Simulation summary

Within PBEsol ΔSCF on r²SCAN+rVV10 geometries, a C atom (in C6H16N, which has no bond to the surface; bonded to 3 H and C; one of 3 alike) of reacted NEt3 (turned into C6H16N (with H from the slab, with no bond to the surface)) on amorphous SiO2 with 4.1 OH per nm² (coverage 0.69 per nm²) (remark: not checked against measurements; one small patch, and a learned potential made the glass; the surface is metastable, as it has a lower form; other products may be lower) is found to have a core-level C 1s binding-energy shift (relative to C bonded to 3 H and C in gaseous NEt3) of 0.42 eV.